Simulation summary

Crystal	Case	Functional	Remark	Passivation reaction energy (negative if exothermic) exchanging atoms with graphite and H2 molecules (Fermi level at mid-gap of Si) [eV]	Energy change on passivation by CH4, giving off 1/2 H2, with the Fermi level at the centre of the silicon band gap (negative if energy is released) [eV]
Si dangling bond with N, N, O back bonds plus an extra CH3, near the interface of Si4O5N2 and Si(001)	a-Si4O5N2 side of interface 1, d = 1.9 Å	DFT-r2SCAN	one site in one model; the site was built around H, so may be tight; a lower structure may be missing; not checked against measurements	-2.19	-0.95